Computed values

Formula	Symmetry	Case	Theory	Remark	min. internuclear distance [Å]
MgZn5O6	C2, No. 5	-	DFT-PBEsol	-	1.966
Cd2HgS2Te	P3m1	(11-20) surface, 8.6 Å film	DFT (r2SCAN)	doubtful	2.466
BaPI	Cc, No. 9	-	DFT-PBE	-	2.631
Ga3PAsSb	Cm	-	DFT-PBEsol	-	2.358
Cd3HgS2Se2	Cm, No. 8	-	DFT-PBE	-	2.585
Ti3Cr3S	Cm, No. 8	-	DFT (LDA)	-	2.194
monoclinic tungsten diphosphide	-	-	DFT-PBE	-	2.203
Ga4PAs3	Cm	-	DFT-PBE	-	2.393
PdNiGe2	P2_1/m, No. 11	-	DFT-PBEsol	-	2.325
Li3Al2GaO6	C2/m, No. 12	-	DFT (r2SCAN)	-	1.916
beta-iron tetraphosphide	-	-	DFT-PBEsol	-	2.167
FeNiP4	P2/m	-	DFT-PBEsol	-	2.190
NiCu	C2/m, No. 12	-	DFT-PBEsol	-	2.431
IrTe2	C2/m	-	DFT-PBE	-	2.630
PdAu	P2/m, No. 10	-	DFT-PBEsol	-	2.785
Sc2In2AlN5	C2/m, No. 12	-	DFT (r2SCAN)	-	2.139
PtPdGeSi	P21/m	-	DFT-PBE	-	2.434
In2O3	C2/m	-	DFT-PBE	-	2.067
ScAl3N4	Cm, No. 8	-	DFT-PBE	-	1.877
Mg5S3Se2	Cm, No. 8	-	DFT-PBEsol	-	2.445
TiGeSi	C2/c, No. 15	-	DFT-PBEsol	-	2.556
Hf4TiC5	C2/m, No. 12	-	DFT-PBEsol	-	2.237
IrCoGeSi	P2_1, No. 4	-	DFT-PBE	-	2.317
Ga3AlN3P	Cm	-	DFT (r2SCAN)	-	1.967
CuGaAsCl	Cc, No. 9	-	DFT-PBE	-	2.318
InAl6	C2/m, No. 12	-	DFT-PBEsol	-	2.822
AgCu6	C2/m, No. 12	-	DFT (r2SCAN)	-	2.505
Sb4S3Te3	Cm, No. 8	-	DFT-PBEsol	-	2.572
In2GaAsP2	Cc, No. 9	-	DFT (r2SCAN)	-	2.369
Hf2N2O	C2/c	-	DFT (r2SCAN)	-	2.063
Ga2Al3As5	Cm, No. 8	-	DFT (r2SCAN)	-	2.453
GaAlSb2	Cm, No. 8	-	DFT-PBEsol	-	2.792